DFT results

AsBiCa2OSr2 in I4mm, (110) biaxial strain, ε = -3% by HSE06 → calculated band gap 1.45 eV
MgO3Ti in R-3, R-3 ordered phase, 62% dissimilar pairs by WC → calculated band gap 3.19 eV [experimental value: MgO3Ti (geikielite, R-3): band gap 3.7 eV]